Calculated properties

Ti4C3Bi (R-3m), (11-20) surface, 4.7 Å film
functional: r2SCAN+SOC
density of states within about 0.2 eV of the Fermi energy: 0.535 states/eV per atom

Ca2Cu2Sn(100) (C2/c), thickness t = 14.1 Å
functional: OFR2
density of states within about 0.2 eV of the Fermi energy: 0.438 states/eV per atom

PdNiCuIn2 (P3m1)
functional: TM
density of states within about 0.2 eV of the Fermi energy: 0.546 states/eV per atom

Hf3VSe6Te2 (Pm), sheet, 2 layers
functional: TASK
density of states within about 0.2 eV of the Fermi energy: 0.405 states/eV per atom
near-E_F spin polarization: 70.21 %
largest local spin magnetic moment μ_spin: 1.957 μ_B

Cu8Sn(110) (I4/mmm), thickness t = 11.0 Å
functional: MS-B86bl
density of states within about 0.2 eV of the Fermi energy: 0.329 states/eV per atom

La2AuCu, (110)-oriented slab, film thickness ~8 Å, plane indexed on the ordered lattice, Hg replacing the outermost Au atoms
functional: DFT-PBEsol
density of states within about 0.2 eV of the Fermi energy: 0.906 states/eV per atom

Ti3In2Se6(010) (C2/m), thickness t = 10.6 Å
functional: DFT-HSE06
density of states within about 0.2 eV of the Fermi energy: 0.384 states/eV per atom

Sr2Ag2In(010) (C2/c), thickness t = 9.1 Å
functional: DFT-HSE06
density of states within about 0.2 eV of the Fermi energy: 0.510 states/eV per atom

InCrO2(11-20) (R-3m), thickness t = 7.5 Å
functional: DFT (LDA)
density of states within about 0.2 eV of the Fermi energy: 0.443 states/eV per atom
near-E_F spin polarization: 49.01 %
largest local spin magnetic moment μ_spin: 2.972 μ_B

IrPt2, (10-10)-oriented slab, ~12 Å thick ({211} of the parent cubic lattice), outermost Pt replaced by Ag
functional: DFT-PBEsol
density of states within about 0.2 eV of the Fermi energy: 1.222 states/eV per atom

MgY4Te5 (I4/m)
functional: DFT-r2SCAN
density of states within about 0.2 eV of the Fermi energy: 0.560 states/eV per atom

Pd2AuAg2In2 (C2/m), (110) surface, 11.3 Å film
functional: DFT-r2SCAN
density of states within about 0.2 eV of the Fermi energy: 0.339 states/eV per atom

CaTaN2 (R-3m), (10-10) surface, 5.4 Å film
functional: r2SCAN+SOC
density of states within about 0.2 eV of the Fermi energy: 0.330 states/eV per atom

Ta5Rh4Pt (P4/mmm), (110) surface, 8.0 Å film
functional: DFT (LDA)
density of states within about 0.2 eV of the Fermi energy: 0.980 states/eV per atom

TiVSnS6 (R3), sheet, 2 layers
functional: vdW-DF3-opt1
density of states within about 0.2 eV of the Fermi energy: 0.319 states/eV per atom

Zr3Ir2PdAl3 (P-62m)
functional: DFT-HSE06
density of states within about 0.2 eV of the Fermi energy: 0.328 states/eV per atom

NbRh8(001) (I4/mmm), thickness t = 5.7 Å
functional: DFT-PBEsol
density of states within about 0.2 eV of the Fermi energy: 1.617 states/eV per atom

Ba3Pd3Cu, (001)-oriented slab, thickness: approx. 15 Å, indexing: ordered cell
functional: DFT-HSE06
density of states within about 0.2 eV of the Fermi energy: 0.275 states/eV per atom

Ti4CuBi2(100) (I4/mcm), thickness t = 10.5 Å
functional: HISS
density of states within about 0.2 eV of the Fermi energy: 0.649 states/eV per atom

La6CSb2, (111) film, about 12 Å thick (on the ordered crystal's own axes), with Y for the outermost La
functional: DFT-HSE06
density of states within about 0.2 eV of the Fermi energy: 0.737 states/eV per atom

Pt6Pd5Ga(001) (Immm), thickness t = 5.8 Å
functional: DFT (LDA)
density of states within about 0.2 eV of the Fermi energy: 1.418 states/eV per atom

In2GaP2As(10-10) (P-3m1), thickness t = 9.9 Å
functional: DFT-PBEsol
density of states within about 0.2 eV of the Fermi energy: 0.268 states/eV per atom

CaPt2Ga2 (I4/mmm), (100) surface, 6.1 Å film
functional: DFT-r2SCAN
remark: doubtful
density of states within about 0.2 eV of the Fermi energy: 0.347 states/eV per atom

WCoPt(110) (Imm2), thickness t = 10.9 Å
functional: DFT (LDA)
density of states within about 0.2 eV of the Fermi energy: 0.942 states/eV per atom

Ir4Pt5(100) (I4/mmm), thickness t = 16.5 Å
functional: HSE03
density of states within about 0.2 eV of the Fermi energy: 1.128 states/eV per atom

NpS2(001) (P4/nmm), thickness t = 22.4 Å
functional: DFT (LDA)
density of states within about 0.2 eV of the Fermi energy: 2.109 states/eV per atom
near-E_F spin polarization: 85.54 %
largest local spin magnetic moment μ_spin: 3.242 μ_B

ordered Sc2In0.5Ga0.5N(11-20) (P-6m2), thickness t = 8.0 Å
functional: DFT-PBEsol
density of states within about 0.2 eV of the Fermi energy: 0.668 states/eV per atom

TiMo2 (P-3m1)
functional: DFT-PBEsol
density of states within about 0.2 eV of the Fermi energy: 1.027 states/eV per atom
mean Fermi velocity ⟨v_F⟩: 3.974 10⁵ m/s
G_Hill: 73.54 GPa
VRH Young's modulus: 198.2 GPa
c11: 313.4 GPa
c12: 163.1 GPa

Zr2IrPtSi2(100) (Pmn2_1), thickness t = 7.8 Å
functional: r2SCAN+rVV10+SOC
density of states within about 0.2 eV of the Fermi energy: 0.631 states/eV per atom

BaPtGa (P4/nmm)
functional: TM
density of states within about 0.2 eV of the Fermi energy: 0.727 states/eV per atom

Mg6InBi5(010) (P-1), thickness t = 13.1 Å
functional: DFT-HSE06
density of states within about 0.2 eV of the Fermi energy: 0.176 states/eV per atom

Ta2WMo (P4/mmm), (110) surface, 6.8 Å film
functional: WC
density of states within about 0.2 eV of the Fermi energy: 1.024 states/eV per atom